First-principles data

According to LDA, InAlO3 [R3c] has a compression modulus of 194 GPa.

At the PBEsol level, the (010) facet of brookite (TiO2) (13.8 Å thick film) shows a calculated energy band gap of 2.34 eV. Experimentally, bulk TiO2 (brookite, Pbca) has a band gap of 3.1 eV.

According to PBEsol+D3, In2BAs3(11-20) [P3m1] (4.0 Å thick film) (remark: doubtful: it includes the strain energy of another functional's geometry) has an E_surf of 0.43 J/m².

According to r2SCAN, the (010) surface of InGa4P5 [Cm] (5.8 Å film) has an EA of 4.85 eV.